Within HISS, an H interstitial near where pseudomorphic Al<sub>0.25</sub>Ga<sub>0.75</sub>As meets the (001) face of GaAs (5.6 Å into the Al0.25Ga0.75As from interface 1, bonded to 1 As + 1 Ga at charge +1, bonded to 1 Al at charge -1) (remark: one site in one model; a metastable level in HSE06; its depth differs with its charge; the same calculation in HSE06 missed its lab check) is found to have a defect transition level (0/-1) above E<sub>V</sub> of GaAs of 0.37 eV. Within optB88-vdW//rev-vdW-DF2, *Ti(CH<sub>3</sub>)Cl<sub>3</sub> → *TiCl<sub>3</sub> + *CH<sub>3</sub> on the Al-terminated (110) facet of Al<sub>3</sub>Ti (remark: this method puts whole depositions too far uphill) is found to have an energy change of the surface reaction, each species adsorbed on its own of 0.35 eV.